Simulation summary

dissociation of CCHC* into CCC* and H* on the Si-terminated TiSi(210) surface (lattice parameters b < c < a) / rev-vdW-DF2 / TS C···H distance (bond cleavage): 1.52 angstrom / rigid-slab imaginary frequency at the first-order saddle point, given as a positive number: 1226 cm⁻¹ / net adsorbate charge at the transition state from Bader analysis: -2.44 e / ΔZPE‡ (forward): -0.16 eV